First-principles data

CGa₆Ti₁₀ (P3̄1m, no. 162), tantalum atom occupying a titanium lattice site (site 1 of 3), dopant: Ta, 10% / PBEsol / DOS within ~0.4 eV of EF: 0.850 states/eV per atom